{"formula": "CoNi6Ge", "sg": "Cm", "case": "close pair", "xc": "r²SCAN", "shortest Co–Co distance [Å]": 2.419}
{"formula": "CoHf₆N₂Zn₅", "sg": "R3̄m", "case": "far configuration", "xc": "r²SCAN", "shortest Co–Co distance [Å]": 5.278}
{"formula": "CoGa₄Mg₂Pd₇Sc₂", "sg": "C2", "case": "middle impurity pair", "xc": "r²SCAN", "shortest Co–Co distance [Å]": 4.376}
{"formula": "CoLa₆Pt₅Sc₃", "sg": "Cmmm", "case": "close dopant pair", "xc": "r²SCAN", "shortest Co–Co distance [Å]": 3.254}
{"formula": "Al₁₃CoNb₁₂", "sg": "P1", "case": "middle impurity pair", "xc": "r²SCAN", "shortest Co–Co distance [Å]": 4.475}